{"formula": "Mo substituting for Si at the coincidence interface of tetragonal MoSi2(110) with N-terminated TiN(111)", "case": "one antisite atom per 0.71 nm², matched at 4:9 surface cells, rotated by 0.1°, TiN strained by 0.9% and 0.6%", "xc": "r²SCAN", "remark": "not checked against measurements; an idealized interface, with no sites tried inside the TiN; the fracture surfaces are metastable", "free-surface segregation energy from a substitutional site in bulk MoSi2 (negative if bound) (antisite atom on the TiN fracture surface) [eV]": -3.36}
{"formula": "Zr3Cu4Ge2", "sg": "P-62m", "case": "r2SCAN structure", "xc": "r2SCAN + SOC", "Sharvin conductance per unit area through the (0001) plane [×10¹⁵ S/m²]": 0.204, "Sharvin conductance per unit area through the (10-10) plane [×10¹⁵ S/m²]": 0.220, "Sharvin conductance per unit area through the (11-20) plane [×10¹⁵ S/m²]": 0.219, "Sharvin conductance per unit area through the (10-11) plane [×10¹⁵ S/m²]": 0.226}
{"formula": "CF2/Ge(100)-(2×1) with OH and H on opposite ends of each dimer and every OH on the same side of the row", "case": "coverage 0.78 per nm², intact", "xc": "r2SCAN+rVV10", "remark": "not checked against measurements; at best metastable, as a reacted form is lower in r2SCAN+rVV10", "adsorption energy, defined as E(adsorbate/surface) − E(surface) − E(free adsorbate) [eV]": -0.47}
{"formula": "a free-standing (001) film of 4 cation layers cut from polar orthorhombic (Pca21) ZrO2", "case": "polar axis c, with 2 H2O taken up on each face and 1 × (H⁺ taken off on the positive face and H⁺ added on the negative face) per 27 Å² cell", "xc": "one-shot HSE06 on r2SCAN+rVV10 orbitals and geometries", "remark": "not checked against measurements", "γ_surf (mean of both faces, relative to the crystal and free H2O at 0 K) [J m-2]": -0.10, "excess energy over the bulk monoclinic (P21/c) polymorph and free H2O molecules at 0 K [meV per cation]": 19.2, "E(parent bulk) − E(monoclinic P21/c bulk) [meV per cation]": 62.4}
{"formula": "low-density amorphous InGaZnO4 (4.75 g/cm³)", "case": "Zn atom (bonded to 3 O; 3.97 Å from the defect) at an O vacancy holding one H (charge +1; as H on metal; the missing O was bonded to 2 Ga and 1 Zn; nearest metals Zn at 2.0 Å, Ga at 2.5 Å, Ga at 3.3 Å, In at 3.6 Å and In at 3.7 Å)", "xc": "LAK on r2SCAN geometries", "remark": "such values missed their lab check; a learned potential made the glass; includes a lasting rearrangement of the glass", "⁶⁷Zn quadrupolar coupling constant C_Q [MHz]": 50.3}
{"formula": "Re3Ge7", "sg": "Cmcm", "case": "r2SCAN structure, axes a < b < c", "xc": "LAK", "Sharvin conductance per unit area through the (001) plane [×10¹⁵ S/m²]": 0.0594, "Sharvin conductance per unit area through the (100) plane [×10¹⁵ S/m²]": 0.159, "Sharvin conductance per unit area through the (010) plane [×10¹⁵ S/m²]": 0.0613, "Sharvin conductance per unit area through the (110) plane [×10¹⁵ S/m²]": 0.150, "Sharvin conductance per unit area through the (101) plane [×10¹⁵ S/m²]": 0.158, "Sharvin conductance per unit area through the (011) plane [×10¹⁵ S/m²]": 0.0607}
{"formula": "gold", "sg": "Fm-3m", "case": "vacancy-mediated vanadium diffusion on the Au sublattice, path: the lowest for long-range travel", "xc": "r²SCAN", "remark": "a doubtful electronic state; the same calculation in PBEsol missed its lab check", "lowest principal component of the activation elastic dipole tensor, transition state minus the orientation average of the ground state (positive if the crystal expands) [eV]": 1.6, "intermediate principal component of the activation elastic dipole, saddle point minus orientation-averaged ground state (positive if it expands the crystal) [eV]": 2.0, "highest principal value of the activation elastic dipole tensor (saddle point minus orientation-averaged ground state, positive for expansion) [eV]": 7.5}
{"formula": "T-phase (P4mm) BaTiO3 (001) layer between two grounded Au (001) contacts", "case": "16 cation planes thick, ending in TiO2 below and BaO above, fcc Au strained to fit the film, abrupt single-domain model, polarized toward the top interface", "xc": "HSE06 band edges on the r2SCAN+rVV10 line-up", "remark": "this method missed its lab check; sensitive to the k-mesh; a band edge is near the Fermi level in r2SCAN+rVV10, so carriers may spill into the film", "electron Schottky barrier height with polarization pointing away from the interface [eV]": 0.60, "Schottky barrier for electrons ΦBn (P toward the contact) [eV]": 0.76, "hole Schottky barrier height with polarization pointing away from the interface [eV]": 2.74, "EF − EV at the interface that the polarisation points towards [eV]": 2.58}
{"formula": "aqueous [Cu(C7H5O2)(H2O)5]⁺", "case": "octahedral, doublet, ligand bound by 1 carboxyl O; ligand, in any protonation state: benzoate", "xc": "B3LYP-D4/C-PCM with 12 explicit outer waters", "average Cu–O(carboxyl) bond length [Å]": 2.001, "Cu–water bond distance (avg.) [Å]": 2.184, "total number of HBs donated to the outer solvating waters": 9, "number of HOH···solute hydrogen bonds from the outer waters": 5}
{"formula": "single gas-phase pair of neutral Be and Xe atoms", "case": "lowest electronic state found, relative to the separate atoms", "xc": "scalar-relativistic ωB97M-V", "remark": "not checked against measurements", "pair interaction energy at an interatomic distance of 2.6 Å [eV]": 0.661, "pair interaction energy at an interatomic distance of 2.8 Å [eV]": 0.401, "pair interaction energy at an interatomic distance of 3 Å [eV]": 0.232, "pair interaction energy at an interatomic distance of 3.25 Å [eV]": 0.106, "pair interaction energy at an interatomic distance of 3.5 Å [eV]": 0.039, "pair interaction energy at an interatomic distance of 3.75 Å [eV]": 0.005}
{"formula": "the gas-phase oxidative addition RhCp(CO) + H2O → RhHCp(OH)(CO)", "xc": "PBE0-D3(BJ)//ωB97X-D3(BJ)", "remark": "the same calculation in ωB97M-V missed its lab check on transition metals' reaction enthalpies", "heat of reaction ΔH at 298 K [kJ mol⁻¹]": -38.4}
{"formula": "non-crystalline Si3N4 with 4.3 surface NH2 and 4.3 surface NH per square nanometer", "case": "reaction [C4H10O3Si]H* + MoO2Cl2 → [C4H10O3Si]MoO2Cl* + HCl at a full inhibitor layer of butyltrihydroxysilane (bound by Si(nBu)(OH)3 + NH2* → SiC4H11O3* + NH3; 3.4 per nm²), less one molecule per cell,, 1.16 nm² cell, gas at 10 Pa", "xc": "transition-state theory on rev-vdW-DF2//r2SCAN+rVV10", "remark": "not checked against measurements; its edge-sharing tetrahedra may be unusually reactive; one patch of a glass that a learned potential made; the reference layer relaxed to a lower form; the slab has a lower form; with estimated vibrations", "log10 of the net turnover frequency in s⁻¹ at 250 °C, neglecting competing reactions": -0.4, "log10 of the net turnover frequency in s⁻¹ at 400 °C, neglecting competing reactions": -0.5, "log10 of the net turnover frequency in s⁻¹ at 550 °C, neglecting competing reactions": -0.6}
{"formula": "polar orthorhombic (Pca21) ZrO2 with Mg on 3.12% of the cation sites and compensating vacancies on 1.56% of the O sites", "case": "(001) film at -2% biaxial strain, one quasi-random Zr31MgO63 cell, uniform polarization reversal through the tetragonal structure", "xc": "HSE06 on r2SCAN+rVV10 geometries", "calculated electronic band gap (at the transition state) [eV]": 5.40}
{"formula": "diamond cubic silicon", "case": "Re_{i}, charge 0, spin 1/2, about D2 symmetry, nucleus: Re with 10 Si at 2.45 to 2.73 Å, part of the defect and with the most spin", "xc": "DD-PBE0 on HSE06 geometries", "remark": "sensitive to the k-mesh", "net spin within the atom's Voronoi cell [electrons]": 0.251}
{"formula": "H-decorated O vacancy near the interface of amorphous HfO2 on amorphous In2O3", "case": "1.0 Å into the amorphous HfO2 from interface 1", "xc": "HSE", "remark": "one site in one model; not checked against measurements", "binding energy of H relative to a free H atom (positive if bound), charge state +1 before and after binding [eV]": 3.14}
{"formula": "3C-SiC", "sg": "F-43m", "case": "interstitial Co", "xc": "r2SCAN with HSE06 band edges", "remark": "a lower state may be missing", "lowest stable charge state q [e]": -1}
{"formula": "fluorinated β-Ga2O3(010) with 11.6 F/nm²", "case": "reaction Ga* + 3 F* + 2 NH3(g) → Ga vacancy + GaF3(NH3)2(g) at a top Ga atom (originally bonded to 3 F and 2 O), 1.37 nm² cell", "xc": "rev-vdW-DF2//r2SCAN+rVV10", "remark": "not checked against measurements; the surface is metastable, as it has a lower form", "energy of the overall reaction per atom removed [eV]": 1.56}
{"formula": "clean ruthenium (0001) surface", "case": "reaction Hf(NEtMe)4 → Hf(NEtMe)3* + NEtMe* (Hf(NEtMe)4 = tetrakis(ethylmethylamido)hafnium), 1.01 nm² cell, gas at 10 Pa", "xc": "transition-state theory on r2SCAN+rVV10", "remark": "this method missed its lab check on sticking probabilities; crowded by its periodic images; the product can fall back, so it assumes a further step that takes 1 s; with estimated vibrations", "log10 of the net turnover frequency in s⁻¹ at 150 °C, neglecting competing reactions": -7.4, "log10 of the net turnover frequency in s⁻¹ at 250 °C, neglecting competing reactions": -6.0, "log10 of the net turnover frequency in s⁻¹ at 350 °C, neglecting competing reactions": -5.1, "log10 of the net turnover frequency in s⁻¹ at 450 °C, neglecting competing reactions": -4.4}
{"formula": "N DB with two Si back bonds near the Si3N4/GaN interfaces on the polar faces", "case": "3.3 Å into the amorphous Si3N4 from interface 1, the Ga face, (0001), of GaN against Si3N4, Fermi level at the VBM of GaN, against H2 molecules", "xc": "HISS", "remark": "one site in one model; not checked against measurements", "E^f (q = +1), H-passivated site as reference [eV]": 2.28, "E^f (q = 0), H-passivated site as reference [eV]": 2.60}
{"formula": "fcc Au(111) / bcc Mo(110) junction", "case": "listed from the bottom up, matched at 14:15 surface cells, strained by up to 1%, close-packed rows parallel", "xc": "r²SCAN", "remark": "an idealized interface", "bottom Au net Bader charge per unit interface area [e/nm²]": -4.0, "areal Bader charge density of the top Mo [e/nm²]": 4.0}
{"formula": "niobium disilicide", "sg": "P6_222", "case": "free-standing wire, 0.65 nm across and running along [0001],, 15 atoms per repeat, as Nb5Si10, 300 K, current along the wire, by projection on atomic spheres", "xc": "r²SCAN", "remark": "partly reconstructed from the ideal cut", "ballistic conductance fraction at undercoordinated sites [%]": 92.0}
{"formula": "gaseous Mn(dmae)2", "case": "dmae: 2-dimethylaminoethoxo", "xc": "PBE0-D3(BJ)", "coordination bond length Mn-O, central atom to ligand [Å]": 1.913, "coordination bond length Mn-N, central atom to ligand [Å]": 2.313, "q(Mn) of the central atom, IAO [e]": 1.30, "QTAIM atomic charge q(Mn) at the central atom [e]": 1.41}
{"formula": "zinc-blende GaAs", "sg": "F-43m", "case": "Cl on As's site, in its lowest form at each charge", "xc": "HSE", "remark": "a charge isn't stable at this strain", "change in defect formation energy at +2% biaxial strain in the (001) plane, most favorable orientation, charge state 0 [meV]": -165}
{"formula": "aqueous cleavage of the Si-Si bond of Si(BH3⁻)(SiH3)(OH)-SiH3 (a cluster model of silicon with boron) by F⁻", "case": "3 further explicit waters, etchant at 1 mol/L, direct path with no adduct", "xc": "ωB97M-V/SMD//B3LYP-D4", "remark": "this method missed its lab check; the change with temperature is unreliable; continuum solvation is poor at so high a charge", "ΔG‡ at 80 °C (maximum rise in G from the reactants or any prior minimum) [kJ mol⁻¹]": 88.4, "log10 of the pseudo-first-order Eyring rate constant per bond in s⁻¹ at 80 °C and 1 mol/L etchant": -0.2}
{"formula": "TiN(111) covered by a complete O layer continuing the N sublattice, with H on one third of the O atoms", "case": "reaction O-H* + Si(nPr)(OMe)3 → O-Si(nPr)(OMe)2* + MeOH (Si(nPr)(OMe)3 = trimethoxy(propyl)silane), 0.93 nm² cell, gas at 10 Pa", "xc": "transition-state theory on rev-vdW-DF2//r2SCAN+rVV10", "remark": "this method missed its lab check on sticking probabilities; includes a surface proton's move", "log10 of the net turnover frequency in s⁻¹ at 150 °C, neglecting competing reactions": -3.6, "log10 of the net turnover frequency in s⁻¹ at 250 °C, neglecting competing reactions": -4.0, "log10 of the net turnover frequency in s⁻¹ at 350 °C, neglecting competing reactions": -4.3, "log10 of the net turnover frequency in s⁻¹ at 450 °C, neglecting competing reactions": -4.5}
{"formula": "CH3Cl adsorbed on the Al-terminated RuAl(100) surface", "xc": "rev-vdW-DF2", "remark": "this method missed its lab check on binding energies", "G_ads (harmonic), 10 Pa, 200 °C [eV]": 0.67, "G_ads (harmonic), 10 Pa, 300 °C [eV]": 0.87, "G_ads (harmonic), 10 Pa, 400 °C [eV]": 1.06}
{"formula": "antiparallel bilayer of CdI2-type ZnCl2 on H-MoTe2 with its upper layer shifted 5/12 of the cell's long diagonal from AbA AcB stacking", "case": "sites lettered from the bottom, anions in capitals, strained to a common lattice, AbA BaC is at 1/3", "xc": "r2SCAN+rVV10", "remark": "not checked against measurements", "relative energy with respect to AbA BaC stacking [meV per unit cell]": 7.03, "van der Waals gap (distance between facing atomic planes) [Å]": 3.491, "Δφ (electrostatic potential in vacuum, above minus below) [mV]": 122.6}
{"formula": "gaseous IrI3", "xc": "r2SCAN-D4//PBE0-D3(BJ)", "remark": "a ground state's spin is unsure", "singlet energy relative to the triplet [kJ mol⁻¹]": 12.7, "energy of the quintet relative to the triplet [kJ/mol]": 13.8}
{"formula": "substitutional Ag atom in the top layer of Cu(100)", "xc": "rev-vdW-DF2", "remark": "this method missed its lab check on pure metals", "reaction energy ΔE for host + Ag(s) → Ag-substituted host + Cu(s) [eV]": -0.14, "energy of segregation from the corresponding site 5.4 Å deep to this site (negative if favorable) [eV]": -0.55}
{"formula": "amorphous oxide of In and Zn in the atomic ratio 5:1", "case": "In atom (bonded to 4 O; to 5 O without the defect; 2.57 Å from the defect) at an O vacancy (charge 0; the missing O was bonded to 4 In; nearest metals In at 2.1 Å, In at 2.2 Å, In at 2.6 Å, In at 2.7 Å and Zn at 3.3 Å)", "xc": "HSE06 on r2SCAN geometries", "remark": "such values missed their lab check, which had only other elements; a learned potential made the glass; the structure isn't a minimum in HSE06", "QCC C_Q for In-115 [MHz]": 370}
{"formula": "α-cristobalite SiO2(101) with single silanols (one OH per surface Si) at 4.9 per nm²", "case": "reaction O-BCl2* + H → O-BCl* + HCl (ligand's removal by a hydrogen atom; following O-H* + BCl3 → O-BCl2* + HCl; the grafted B is bonded to one O of the surface), 1.63 nm² cell", "xc": "r2SCAN+rVV10", "remark": "not checked against measurements", "activation barrier relative to the adsorbed state [eV]": 0.82, "apparent activation energy (TS relative to the separated reactants) [eV]": 0.73, "activation energy of the reverse reaction starting from the adsorbed products [eV]": 0.54, "overall energy barrier including desorption (largest rise from any state to a later one) [eV]": 0.82}
{"formula": "gaseous MoBr(CO)3", "case": "name: bromotricarbonylmolybdenum", "xc": "r2SCAN-D4//ωB97X-D3(BJ)", "remark": "not checked against measurements", "ionisation energy (vertical) [eV]": 8.69, "adiabatic ionization potential [eV]": 8.46, "vertical electron affinity [eV]": 3.07, "EA_adiab [eV]": 3.54, "VDE of the anion [eV]": 3.79}